Q: What does PBEsol give for S atom adsorption on the (0001) surface of Ru (ruthenium) (P63/mmc, No. 194) (unreconstructed stepped (01-19), A/B alternating step sequence, 10.5 Å mean terrace width, S at the A step (close-packed, square microfacet) every 8.1 Å along the step, bonded to 2 foot, 2 edge and 1 terrace Ru) (remark: converged only to about 0.04 eV)?
A: The work-function shift Δφ with respect to the clean surface is 0.03 eV.

Q: What does PBEsol give for adsorbed atomic Cl on the (111) surface of Al (Fm-3m) (unreconstructed, with the B step (close-packed, with a triangular microfacet), on the vicinal (332) surface with terraces 13.1 Å wide, one Cl per 8.5 Å of step, with Cl at the step, bonded to 1 Al of the step's edge) (remark: converged only to about 0.04 eV)?
A: The work-function shift Δφ with respect to the clean surface is 0.44 eV.